Simulation summary

DFT (r2SCAN) predicts that Pd2CuZn (space group P4/mmm) has an interband ε_2 at 0.5 eV of 32, an interband ε_2 at 0.75 eV of 28, an interband ε_2 at 1 eV of 35, an interband ε_2 at 1.25 eV of 32, an interband ε_2 at 1.5 eV of 28 and an interband ε_2 at 2 eV of 17.

r²SCAN+U predicts that CaNi2O4 (space group I41/amd) has an effective mass of electrons of 1.10 m_e.

DFT (r2SCAN) gives Li2PdRh2O6 (space group C2/m) a shortest Pd–O distance of 2.01 angstrom, a shortest Rh–O distance of 2.02 angstrom and a shortest Li–O distance of 2.15 angstrom.

DFT (r2SCAN) predicts that Ca2Zn5Ga (space group Cmcm) has a V/N of 19.4 Å³ per atom.

DFT (r2SCAN) gives HfTa4W (space group C2/m) a ΔH_f of 0.04 eV/atom.

DFT (r2SCAN) predicts that K2Ru3O8 (space group C2/m) has a VB1–VB2 splitting in the spin channel of the VBM of 0.09 eV.

DFT (r2SCAN) predicts that NbWPt6 (space group P-6m2) has an elastic stiffness constant C11 of 475 GPa, an elastic stiffness constant C12 of 210 GPa, an elastic stiffness constant C13 of 190 GPa, an elastic stiffness constant C33 of 453 GPa and an elastic stiffness constant C44 of 84.3 GPa.

hybrid DFT (HSE06) predicts that Rb4La3PuSe8 (space group R-3m) has a theoretical bandgap energy of 2.48 eV.

r²SCAN+rVV10 gives C15H22N2 (space group P21) a ΔH_f of -0.07 eV/atom.

DFT (r2SCAN) gives Cu2CdF8 (space group I422) a theoretical smallest valence-to-conduction band separation at the same k-point of 1.69 eV.

DFT (r2SCAN) predicts that CaAu6Al3 (space group P1) has an electric field gradient (EFG) V_zz at calcium nuclei of 1.22 ×10²¹ V/m², an electric field gradient asymmetry η at the calcium nucleus of 0.84, an absolute value of eQV_zz/h at the calcium nucleus of 1.20 MHz and a max. NQR freq. (Ca) of 0.238 MHz.

r²SCAN+U gives SrMnPuO6 (space group P-31c) an average Bader charge of Sr of 1.70 e, an average Bader charge of Mn of 1.99 e, an average Bader charge of Pu of 2.66 e and an average Bader charge of O of -1.06 e.

hybrid DFT (HSE06) predicts that Na2SrCaF8 (space group Imm2) has a theoretical bandgap energy of 0.00 eV.

DFT (r2SCAN) predicts that Pd3Cu2B (space group Cmmm) has a ρλ figure of merit along the worst transport axis of 12.4 ×10⁻¹⁶ Ω m².

DFT (r2SCAN) predicts that Y2In3 (space group Fdd2) has a shear modulus of elasticity of 34.4 GPa, a Young's modulus of elasticity of 87.7 GPa, a Poisson's coefficient ν of 0.27, a ρ of 6.63 g cm⁻³, a bulk modulus of 64.5 GPa and a universal elastic anisotropy index of 0.21.

DFT (r2SCAN) predicts that the 155Gd Mössbauer spectrum of GdYO2 (space group P63/mmc) has a gadolinium isomer shift δ_IS (rel. to source in SmPd3 matrix) of 0.06 mm/s, a Gd quadrupole coupling constant of -21.60 mm/s, an electric field gradient (EFG) V_zz at gadolinium nuclei of -49.1 ×10²¹ V/m² and an electric field gradient asymmetry η at the gadolinium nucleus of 0.01.

r²SCAN+rVV10 predicts that TaIBr3 (space group Immm) has a shortest Ta–Br distance of 2.46 angstrom and a shortest Ta–I distance of 2.90 angstrom.

r²SCAN+rVV10 gives C12H8CoN4 (space group C2/c) a VB1–VB2 splitting in the spin channel of the VBM of 0.19 eV.

DFT (r2SCAN) gives Ga2SbP (space group I-42d) an effective mass of electrons of 0.18 m_e.

r²SCAN+rVV10 gives Cs2AgCrS4 (space group Fddd) a DOS(E_F) of 0.54 per eV per atom.

DFT (r2SCAN) gives CaY3Se4 (space group I4/mmm) a n(Y 4d) per atom summed over filled states of 2.2, a n(Se 4p) per atom summed over filled states of 4.8 and a mean energy of the filled selenium 4p states measured from the Fermi level of -5.11 eV.

DFT (r2SCAN) predicts that Zr3AgO (space group Cmcm) has an interband ε_2 at 3 eV of 11 and an interband ε_2 at 5 eV of 6.7.

r²SCAN+rVV10 gives InSnSb (space group P3m1) a theoretical E_gap with SO coupling of 0.00 eV.

DFT (r2SCAN) predicts that Sc3Rh4 (space group R-3) (remark: metallic, and in good metals electrons carry most of the heat) has a bulk/shear modulus ratio of 3.69, a v_l of 5.16 km/s, a transverse wave speed c_T of 2.30 km/s, an average elastic wave velocity v_m of 2.60 km/s, a Debye temperature of 306 K and a theoretical minimum κ_L of 0.85 W/m·K.

DFT (r2SCAN) gives DyCoSn2 (space group P-1) a V/N of 21.9 Å³ per atom.

DFT (r2SCAN) gives ZrTiBi (space group Cmcm) a DOS(E_F) (with SOC) of 0.54 per eV per atom.

r²SCAN+U predicts that V3O4F2 (space group P-1) has an elastic stiffness constant C11 of 286 GPa, an elastic stiffness constant C12 of 138 GPa, an elastic stiffness constant C13 of 134 GPa, an elastic stiffness constant C22 of 277 GPa, an elastic stiffness constant C23 of 114 GPa and an elastic stiffness constant C33 of 323 GPa.

DFT (r2SCAN) gives Gd2YTaO7 (space group Cmcm) a conduction-band density-of-states effective mass of 5.9 m_e, a CB effective density of states at 300 K of 3.6e+20 cm^-3, an E(next same-spin CB) − E(lowest CB) of 0.00 eV, a hole effective mass m_h* of 2.0 m_e, a valence band DOS mass of 2.2 m_e and an effective density of states in the valence band at 300 K of 8.3e+19 cm^-3.

DFT (r2SCAN) predicts that the 193Ir Mössbauer spectrum of ScIr4Ge2 (space group P42/mnm) has an Ir isomer shift δ (vs. Ir metal) of -0.45 mm/s.

DFT (r2SCAN) gives Sc12Co5Te (space group Immm) a ρλ figure of merit along the worst transport axis of 65.6 ×10⁻¹⁶ Ω m² and a current spin polarisation P of 49 %.

r²SCAN+rVV10 shifted to the HSE06 gap gives Sc7BBr12 (space group R-3) a static refractive index n(0) of 2.97, an electronic part of the relative permittivity (ε_el) of 8.83, an index of refraction n for 589 nm light of 2.91, a zero-frequency electronic birefringence Δn(0) of 0.693, a birefringence (λ = 589 nm) of 1.600 and an E_onset (direct absorption, α = 1/μm) of 0.85 eV.

DFT (r2SCAN) predicts that L12 Ni3Pd has a shear modulus of elasticity of 88.2 GPa, a Young's modulus of elasticity of 231 GPa, a Poisson's coefficient ν of 0.31, a ρ of 9.99 g cm⁻³, a bulk modulus of 206 GPa and a universal elastic anisotropy index of 0.46.